Q: What does optB88-vdW give for hcp titanium?
A: The single-crystal elastic constant C13 is 82.57 GPa, the single-crystal elastic constant C33 is 191.0 GPa, the single-crystal elastic constant C44 is 38.93 GPa, the ν_VRH is 0.336, the aggregate compressional wave velocity VP is 6.097 km s⁻¹ and the transverse wave speed cT in a polycrystalline solid is 3.030 km s⁻¹.
Measurements on Ti (P63/mmc) find a C13 of 69 GPa (hcp, single crystal, 298 K), a C33 of 180.7 GPa (single crystal), a C44 of 46.7 GPa (hexagonal, single crystal, 293 K), a Poisson's ratio of 0.34 (hcp), a longitudinal speed of sound of 5.99 km/s (298 K) and a transverse speed of sound of 3.2 km/s (293 K).

Q: What does DFT (PBEsol) give for rhombohedral ZnSnO3 (zinc metastannate) (space group R32, rhombohedral)?
A: The single-crystal elastic constant C13 is 111.1 GPa, the single-crystal elastic constant C33 is 246.6 GPa, the single-crystal elastic constant C44 is 52.93 GPa, the ν_VRH is 0.351, the aggregate compressional wave velocity VP is 6.040 km s⁻¹ and the transverse wave speed cT in a polycrystalline solid is 2.894 km s⁻¹.

Task: estimate the DFT (PBEsol) result for trigonal Al1 N2 Y1 (space group P3m1, trigonal).
Answer: single-crystal elastic constant C13 113.8 GPa, single-crystal elastic constant C33 206.0 GPa, single-crystal elastic constant C44 34.94 GPa, ν_VRH 0.360, aggregate compressional wave velocity VP 6.777 km s⁻¹ and transverse wave speed cT in a polycrystalline solid 3.165 km s⁻¹

Task: estimate the DFT-LDA result for hexagonal Ag3 Pd1 (space group P-6m2, hexagonal).
Answer: single-crystal elastic constant C13 101.1 GPa, single-crystal elastic constant C33 259.2 GPa, single-crystal elastic constant C44 34.82 GPa, ν_VRH 0.361, aggregate compressional wave velocity VP 4.408 km s⁻¹ and transverse wave speed cT in a polycrystalline solid 2.055 km s⁻¹

Q: What does DFT-LDA give for 2H-silicon carbide (space group P6_3mc, hexagonal)?
A: The single-crystal elastic constant C13 is 61.21 GPa, the single-crystal elastic constant C33 is 563.8 GPa, the single-crystal elastic constant C44 is 154.0 GPa, the ν_VRH is 0.178, the HV (empirical estimate) is 28.63 GPa and the aggregate compressional wave velocity VP is 12.18 km s⁻¹.
As measured, SiC (phase not stated) has a Knoop hardness of 2600 kgf/mm² (500 g load) and a longitudinal speed of sound of 13.06 km/s (approximate). As measured, SiC (α, P63mc) has a Poisson's ratio of 0.142 (ceramic, 298 K, sintered).

Q: What does DFT (PBE) give for hexagonal Hf1 Si2 W1 (space group P-6m2, hexagonal)?
A: The single-crystal elastic constant C13 is 156.7 GPa, the single-crystal elastic constant C33 is 286.0 GPa, the single-crystal elastic constant C44 is 130.9 GPa, the ν_VRH is 0.293, the aggregate compressional wave velocity VP is 4.940 km s⁻¹ and the transverse wave speed cT in a polycrystalline solid is 2.673 km s⁻¹.

Task: estimate the optB88-vdW result for BAl3P2As2 (space group P3m1).
Answer: single-crystal elastic constant C13 35.77 GPa, single-crystal elastic constant C33 201.5 GPa, single-crystal elastic constant C44 40.41 GPa, ν_VRH 0.245, HV (empirical estimate) 7.582 GPa and aggregate compressional wave velocity VP 6.855 km s⁻¹

Q: What does DFT (r2SCAN) give for bct Sn (space group I4/mmm) (remark: doubtful: it relaxed to a cell whose proportions differ from the given one's by over 8%)?
A: The single-crystal elastic constant C13 is 47.06 GPa, the single-crystal elastic constant C33 is 84.31 GPa, the single-crystal elastic constant C44 is 6.45 GPa and the ν_VRH is 0.394.
Measurements on Sn (I41/amd) find a Poisson's ratio of 0.34 (polycrystal, rolled).